Simulation summary

When MnCo4Ni11Al4 (P4/mmm) is calculated with PBE, the maximum atom-resolved spin moment is 3.090 μ_B.

When BaY2MnO5 (I4/mcm) is calculated with r2SCAN, the maximum atom-resolved spin moment is 4.290 μ_B.